First-principles data

rhombohedral HfZr4CN4 in R3m, +0.5% uniaxial strain along [1-100]; DFT-r2SCAN; electronic DOS in a window of about ±0.2 eV centered on the Fermi energy: 0.303 states/eV per atom; elastic strain energy: 0.319 meV/atom; σ (uniaxial, tension positive): 1.857 GPa
tetragonal EuCuTeF in P4/nmm; SevenNet-l3i5 (machine-learned potential); average volume per atom: 21 Å³ per atom
tetragonal Zr5FeZn4 in P4/mmm; SevenNet-l3i5 (machine-learned potential) (remark: doubtful: it relaxed to a cell whose proportions differ from the given one's by over 8%; without LO-TO splitting); highest optical phonon frequency at Γ: 206 1/cm
tetragonal Be2Cd3SSe4 in I-4m2; evGW@r²SCAN; calculated band gap Eg: 2.4 eV